First-principles data

r²SCAN run on HfFeRuGe in F-43m finished: electron band mass = 1.20 m_0
r²SCAN+rVV10 run on BCs2GaSe4 in C2, #5 finished: electron band mass = 0.82 m_0
r²SCAN+rVV10 run on MgSe2Sr in R-3m, #166 finished: electron band mass = 0.42 m_0
r²SCAN+rVV10 run on C10H10CoI in Cmcm, #63 finished: electron band mass = 1.50 m_0